Computed values

Compound & Symmetry & Case & Theory & Remark & Result \\
\hline
CrB-type vanadium monoboride & Cmcm & unit cell chosen so that c < a < b & RPBE + Boltzmann transport with electron-phonon scattering & the same calculation in r2SCAN missed its lab check & phonon-limited resistivity at 295 K (along a) 13.9 μΩ cm; phonon-limited resistivity at 295 K (along b) 9.04 μΩ cm; phonon-limited resistivity at 295 K (along c) 9.21 μΩ cm; phonon-limited resistivity at 295 K (from the conductivity's mean over directions) 10.3 μΩ cm; electron mean free path at 295 K, as ρλ over the phonon-limited resistivity 12.9 nm \\
Zr4Al3 & P6/mmm & - & PBEsol + Boltzmann transport & the same calculation in r2SCAN missed its lab check & phonon-limited resistivity at 295 K (along a) 33.0 μΩ cm; phonon-limited resistivity at 295 K (along c) 16.2 μΩ cm; phonon-limited resistivity at 295 K (averaged over directions) 24.6 μΩ cm \\
Al₆Re intermetallic & Cmcm & - & RPBE + Boltzmann transport & the same calculation in r2SCAN missed its lab check & phonon-limited resistivity at 295 K (along a) 94.3 μΩ cm; phonon-limited resistivity at 295 K (along b) 42.9 μΩ cm; phonon-limited resistivity at 295 K (along c) 45.4 μΩ cm; phonon-limited resistivity at 295 K (averaged over directions) 53.6 μΩ cm \\
Li₂RhGa intermetallic & F4̄3m & - & PBEsol + Boltzmann transport with electron-phonon scattering & the same calculation in r2SCAN missed its lab check & phonon-limited resistivity at 295 K 7.75 μΩ cm; electron mean free path at 295 K, as ρλ over the phonon-limited resistivity 12.2 nm \\
Cu3Au-type Ir₃Ta & - & - & r²SCAN with spin–orbit coupling + Boltzmann transport & the same calculation in r2SCAN missed its lab check & phonon-limited resistivity at 295 K 9.26 μΩ cm; phonon-limited resistivity at 373 K 12.0 μΩ cm; phonon-limited resistivity at 673 K 22.7 μΩ cm \\
BaPdAs (barium palladium arsenide) & P6̄m2 & - & r²SCAN + Boltzmann transport with electron-phonon scattering & this method missed its lab check; without dispersion, so weakly bound layers or chains may lie too far apart & phonon-limited resistivity at 295 K (along a) 21.0 μΩ cm; phonon-limited resistivity at 295 K (along c) 400 μΩ cm; phonon-limited resistivity at 295 K (from the conductivity's mean over directions) 30.7 μΩ cm; electron mean free path at 295 K, as ρλ over the phonon-limited resistivity 5.01 nm \\
LiPd₂Tl intermetallic & I4/mmm & - & PBEsol + Boltzmann transport with electron-phonon scattering & the same calculation in r2SCAN missed its lab check & phonon-limited resistivity at 295 K (along a) 7.50 μΩ cm; phonon-limited resistivity at 295 K (along c) 2.86 μΩ cm; phonon-limited resistivity at 295 K (from the conductivity's mean over directions) 4.87 μΩ cm; electron mean free path at 295 K, as ρλ over the phonon-limited resistivity 24.1 nm \\
CsCl-type PbLi & - & - & RPBE + Boltzmann transport & the same calculation in r2SCAN missed its lab check; the phonons aren't converged; the lattice has imaginary phonons at 295 K in one or more functionals & phonon-limited resistivity at 295 K 15.3 μΩ cm; phonon-limited resistivity at 373 K 19.3 μΩ cm; phonon-limited resistivity at 673 K 34.6 μΩ cm \\
ZrCu2Zn & Fm-3m & - & RPBE + Boltzmann transport with electron-phonon scattering & the same calculation in r2SCAN missed its lab check & phonon-limited resistivity at 295 K 21.9 μΩ cm; electron mean free path at 295 K, as ρλ over the phonon-limited resistivity 7.10 nm \\
D022 vanadium trialuminide & - & - & PBEsol + Boltzmann transport with electron-phonon scattering & the same calculation in r2SCAN missed its lab check & phonon-limited resistivity at 295 K (along a) 36.1 μΩ cm; phonon-limited resistivity at 295 K (along c) 25.3 μΩ cm; phonon-limited resistivity at 295 K (from the conductivity's mean over directions) 31.6 μΩ cm; electron mean free path at 295 K, as ρλ over the phonon-limited resistivity 21.9 nm \\
δ-SnAu & P6₃/mmc & - & PBEsol + Boltzmann transport with electron-phonon scattering & the same calculation in r2SCAN missed its lab check & phonon-limited resistivity at 295 K (along a) 9.65 μΩ cm; phonon-limited resistivity at 295 K (along c) 13.5 μΩ cm; phonon-limited resistivity at 295 K (from the conductivity's mean over directions) 10.7 μΩ cm; electron mean free path at 295 K, as ρλ over the phonon-limited resistivity 10.2 nm \\
LiMg₂Tl intermetallic & Fm3̄m & - & r²SCAN + Boltzmann transport with electron-phonon scattering & this method missed its lab check; the lattice has imaginary phonons at 295 K in one or more functionals & phonon-limited resistivity at 295 K 28.6 μΩ cm; electron mean free path at 295 K, as ρλ over the phonon-limited resistivity 8.43 nm \\
CaAu intermetallic & Cmcm & axes a < c < b & PBEsol + Boltzmann transport with electron-phonon scattering & the same calculation in r2SCAN missed its lab check & phonon-limited resistivity at 295 K (along a) 19.2 μΩ cm; phonon-limited resistivity at 295 K (along b) 17.3 μΩ cm; phonon-limited resistivity at 295 K (along c) 8.90 μΩ cm; phonon-limited resistivity at 295 K (from the conductivity's mean over directions) 13.5 μΩ cm; electron mean free path at 295 K, as ρλ over the phonon-limited resistivity 9.93 nm \\
L12 AlZr₃ & - & - & PBEsol + Boltzmann transport & the same calculation in r2SCAN missed its lab check & phonon-limited resistivity at 295 K 31.0 μΩ cm; phonon-limited resistivity at 373 K 40.1 μΩ cm; phonon-limited resistivity at 673 K 76.1 μΩ cm \\
MgPd₅P (magnesium palladium phosphide) & P4/mmm & - & RPBE + Boltzmann transport & the same calculation in r2SCAN missed its lab check & phonon-limited resistivity at 295 K (along a) 14.0 μΩ cm; phonon-limited resistivity at 295 K (along c) 9.85 μΩ cm; phonon-limited resistivity at 295 K (averaged over directions) 12.3 μΩ cm \\
fcc Ir & Fm-3m & - & r²SCAN + Boltzmann transport & - & phonon-limited resistivity at 295 K 4.66 μΩ cm; phonon-limited resistivity at 373 K 5.99 μΩ cm; phonon-limited resistivity at 673 K 11.0 μΩ cm \\